Q: What does rev-vdW-DF2 on r²SCAN+rVV10 geometries give for the reaction S-S + H2O → S-OH + H-S of one molecule with one S-S bond in GeS2 (amorphous) (at one 2.06 Å bond picked for a low transition state, with the attacked S bonded to 1 S and 1 Ge, and the leaving S to 1 S and 1 Ge at an angle of 106° to the bond) (remark: barely checked against measurements; a learned potential made the glass; other bonds change too; probably about 0.2 eV too low, to judge by coupled cluster on molecules)?
A: The E_TS (vs. free gas + empty glass) is 1.64 eV and the activation barrier ΔE‡ referenced to the molecule's most stable precursor state at the bond is 1.84 eV.

Task: estimate the ωB97M-V/SMD//B3LYP-D4 result for Si–Ge bond cleavage in Si(GeH3)2(OH)-GeH3 (a cluster model of SiGe) by aqueous F⁻ in the presence of NH4⁺ (3 further explicit waters, etchant at 1 mol/L, its parts already together, associative path) (remark: this method missed its lab check).
Answer: electronic energy ΔE of the prereaction complex referenced to the free reactants -47.7 kJ mol⁻¹, electronic energy of the first intermediate (adduct) relative to the separated reactants -37.0 kJ mol⁻¹, second-step (Si–Ge bond scission) transition-state electronic energy relative to the reactants at infinite separation -22.6 kJ mol⁻¹, relative electronic energy of the second intermediate (bond cleaved, new group at the center, separated reactants set to zero) -26.1 kJ mol⁻¹, electronic energy of the third saddle point (H transfer) relative to the separated-reactant limit -5.7 kJ mol⁻¹ and ΔE_el(separated reactants → product complex) -101.4 kJ mol⁻¹

Task: estimate the r²SCAN on HSE06 geometries result for a substitutional rhodium impurity at the hafnium site (Rh_Hf) in monoclinic hafnium dioxide in P21/c, #14 (charge +1, spin 1, about C1 symmetry, nucleus: Rh with 6 O at 1.84 to 2.14 Å, part of the defect and with the most spin) (remark: transition-metal guests' couplings missed their lab check; the orbital term is left out, and may be large).
Answer: Fermi contact hyperfine coupling of ¹⁰³Rh 35.3 MHz and anisotropic ¹⁰³Rh hyperfine constant b (A∥ = a + 2b) -9.60 MHz

Q: What does PBEsol on HSE06 geometries give for a substitutional strontium impurity at the gallium site (Sr_Ga) in wurtzite gallium(III) nitride in P63mc, #186 (charge 0, spin 1/2, about Cs symmetry, nucleus: N with 4 Ga at 1.92 to 1.96 Å, 2.82 Å from the atom with the most spin, mean of 2 alike)?
A: The ¹⁴N Fermi contact hyperfine constant is 2.18 MHz, the axial part b of the ¹⁴N hyperfine interaction (A∥ = a_iso + 2b) is 3.05 MHz, the quadrupolar coupling constant C_Q for nitrogen-14 is 0.22 MHz and the net unpaired spin inside the atomic Voronoi polyhedron is 0.057 electrons.